Q: What does PBEsol + Landauer transport give for substitutional Ta on Ru sites at the Σ3 (111)[1-10] STGB in CsCl-structured RuAl (solute coverage 6.49 atoms/nm²) (remark: the same calculation in r2SCAN missed its lab check on pure metals' clean boundaries; may not be converged)?
A: The specific resistance added to the clean boundary's is 1.74 fΩ m², the specific resistance is 3.23 fΩ m², the mean electron reflection probability is 81.7 % and the Landauer conductance per area is 0.2528 ×10¹⁵ S/m².

Q: What does PBEsol + Landauer transport give for substitutional Mg on Al sites at the Σ3 (111)[1-10] STGB in CsCl-structured NiAl (solute coverage 3.52 atoms/nm²) (remark: the same calculation in r2SCAN missed its lab check on pure metals' clean boundaries; may not be converged)?
A: The specific resistance added to the clean boundary's is 0.239 fΩ m², the specific resistance is 0.919 fΩ m², the mean electron reflection probability is 49.9 % and the Landauer conductance per area is 0.5430 ×10¹⁵ S/m².

Task: estimate the r²SCAN + Landauer transport result for Mg at the (10-13)[1-210] symmetric tilt grain boundary in hcp Ru (substituting for Ru, 1.5 solute atoms per nm²) (remark: this method missed its lab check on pure metals' clean boundaries; may not be converged).
Answer: specific resistance added to the clean boundary's 0.115 fΩ m², specific resistance 0.434 fΩ m², mean electron reflection probability 43.3 % and Landauer conductance per area 0.9987 ×10¹⁵ S/m²

Q: What does r²SCAN + Landauer transport give for Mn at the Σ17 (530)[001] symmetric tilt grain boundary in bcc Mo (substituting for Mo, 1.15 solute atoms per nm²) (remark: this method missed its lab check on pure metals' clean boundaries; what a magnetic solute adds depends strongly on the functional; the functionals differ on the solute's moment; may not be converged)?
A: The specific resistance added to the clean boundary's is -0.047 fΩ m², the specific resistance is 0.813 fΩ m², the mean electron reflection probability is 49.3 % and the Landauer conductance per area is 0.6067 ×10¹⁵ S/m².

Q: What does r²SCAN + Landauer transport give for the N impurity in a Σ7 [-111](321) symmetric tilt boundary of FCC Ir (interstitial site, solute coverage 3.62 atoms/nm²) (remark: this method missed its lab check on pure metals' clean boundaries; may not be converged)?
A: The specific resistance added to the clean boundary's is -0.061 fΩ m², the specific resistance is 0.694 fΩ m², the mean electron reflection probability is 58.2 % and the Landauer conductance per area is 0.8383 ×10¹⁵ S/m².

Q: What does PBEsol + Landauer transport give for substitutional Ru on the Si sublattice at the Σ9 (221)[1-10] symmetric tilt boundary in fluorite CoSi2 (solute coverage 0.79 atoms/nm²) (remark: the same calculation in r2SCAN missed its lab check on pure metals' clean boundaries; may not be converged)?
A: The specific resistance added to the clean boundary's is 0.98 fΩ m², the specific resistance is 2.87 fΩ m², the mean electron reflection probability is 70.2 % and the Landauer conductance per area is 0.2443 ×10¹⁵ S/m².

Task: estimate the LAK + Landauer transport result for S at the Σ3 (112)[1-10] twin (coherent, symmetric tilt) in bcc W (substitutional solute on the W site, 2.71 atoms nm⁻²) (remark: the same calculation in r2SCAN missed its lab check on pure metals' clean boundaries; may not be converged).
Answer: specific resistance added to the clean boundary's 0.37 fΩ m², specific resistance 1.47 fΩ m², mean electron reflection probability 51.8 % and Landauer conductance per area 0.3523 ×10¹⁵ S/m²

Task: estimate the PBEsol + Landauer transport result for Cl at the symmetric Σ9 (114)[1-10] tilt GB in Rh (fcc) (substitutional solute on the Rh site, 3.26 atoms nm⁻²) (remark: the same calculation in r2SCAN missed its lab check on pure metals' clean boundaries; the solute changed the boundary's structure; may not be converged; the boundary changed form in its last relaxation).
Answer: specific resistance added to the clean boundary's 0.11 fΩ m², specific resistance 0.529 fΩ m², mean electron reflection probability 55.5 % and Landauer conductance per area 1.048 ×10¹⁵ S/m²

Q: What does r²SCAN + Landauer transport give for W on the Ni site at the (101) twin boundary in MnP-type NiSi (solute coverage 1.98 atoms/nm²) (remark: this method missed its lab check on pure metals' clean boundaries; a lower structure may exist; may not be converged)?
A: The specific resistance added to the clean boundary's is 1.26 fΩ m², the specific resistance is 2.93 fΩ m², the mean electron reflection probability is 64.7 % and the Landauer conductance per area is 0.2206 ×10¹⁵ S/m².

Q: What does r²SCAN + Landauer transport give for W-for-Sc substitution at the Σ3 (112)[1-10] STGB of L1₂-ordered Al3Sc (solute coverage 1.22 atoms/nm²) (remark: this method missed its lab check on pure metals' clean boundaries; may not be converged)?
A: The specific resistance added to the clean boundary's is 0.25 fΩ m², the specific resistance is 2.03 fΩ m², the mean electron reflection probability is 53.2 % and the Landauer conductance per area is 0.2626 ×10¹⁵ S/m².

Task: estimate the r²SCAN + Landauer transport result for Mo at the Σ3 (112)[1-10] symmetric tilt grain boundary in fcc Cu (substituting for Cu, 6.39 solute atoms per nm²) (remark: this method missed its lab check on pure metals' clean boundaries; may not be converged).
Answer: specific resistance added to the clean boundary's 0.86 fΩ m², specific resistance 0.965 fΩ m², mean electron reflection probability 52.1 % and Landauer conductance per area 0.5401 ×10¹⁵ S/m²

Task: estimate the LAK + Landauer transport result for O at the Σ5 (001) twist grain boundary in fcc Al (interstitial, 2.51 solute atoms per nm²) (remark: the same calculation in r2SCAN missed its lab check on pure metals' clean boundaries; the solute changed the boundary's structure; may not be converged).
Answer: specific resistance added to the clean boundary's 0.087 fΩ m², specific resistance 0.390 fΩ m², mean electron reflection probability 35.9 % and Landauer conductance per area 0.9210 ×10¹⁵ S/m²